First-principles data

crystal  space group  theory  result
Pb$_{15}$ZnO$_{16}$  Cm, no. 8  HSE06+D3  calculated SOC-corrected band gap 2.91 eV; theoretical density 9.68 g cm⁻³; formation energy with respect to competing phases 48 meV/atom
CdZn$_{7}$In$_{8}$P$_{8}$S$_{8}$  P1, no. 1  HSE  calculated SOC-corrected band gap 1.63 eV; theoretical density 4.42 g cm⁻³; formation energy with respect to competing phases 57 meV/atom
Zn16ZrTi7O32  C2/m  r²SCANh  calculated SOC-corrected band gap 2.90 eV; theoretical density 5.43 g cm⁻³; formation energy with respect to competing phases 41 meV/atom
GaAl$_{7}$V$_{24}$O$_{72}$  P-1, no. 2  HSE  calculated SOC-corrected band gap 3.89 eV
Zn8Ta7O24(PO4)  Cm  r²SCANh  calculated SOC-corrected band gap 5.03 eV; theoretical density 6.55 g cm⁻³; formation energy with respect to competing phases 96 meV/atom
BaMg$_{11}$Zn$_{12}$Se$_{24}$  Pm, no. 6  HSEsol  calculated SOC-corrected band gap 2.65 eV; theoretical density 4.33 g cm⁻³; formation energy with respect to competing phases 57 meV/atom
Zn$_{8}$Ti$_{7}$GeN$_{16}$  P1, no. 1  r²SCANh  calculated SOC-corrected band gap 3.55 eV; theoretical density 5.06 g cm⁻³; formation energy with respect to competing phases 5 meV/atom
Sc$_{15}$In$_{16}$AsO$_{48}$  R3, no. 146  r²SCANh  calculated SOC-corrected band gap 3.22 eV; theoretical density 5.73 g cm⁻³; formation energy with respect to competing phases 56 meV/atom
HfZr$_{7}$O$_{8}$Se$_{8}$  R3, no. 146  r²SCANh  calculated SOC-corrected band gap 2.85 eV; theoretical density 6.61 g cm⁻³; formation energy with respect to competing phases 46 meV/atom
Cu$_{9}$Al$_{27}$As$_{17}$PSe$_{18}$  Pmm2, no. 25  r²SCANh  calculated SOC-corrected band gap 1.95 eV; theoretical density 4.20 g cm⁻³; formation energy with respect to competing phases 11 meV/atom
Gd24YGa7O48  Cm  HSE  calculated SOC-corrected band gap 5.20 eV
Mg7Al8SnO8N8  P1  HSE  calculated SOC-corrected band gap 3.54 eV; theoretical density 3.40 g cm⁻³; formation energy with respect to competing phases 148 meV/atom